First-principles data

Sc(MeCp)3 adsorbed on Al/Sc-terminated Al3Sc(111) precovered with 6.9 CH3 per nm², in-plane cell area 2.03 nm²
functional: rev-vdW-DF2
remark: this method missed its lab check on clean surfaces; it binds differently on the clean surface
change in E_ads with respect to the pristine surface (positive = less strongly bound): 1.05 eV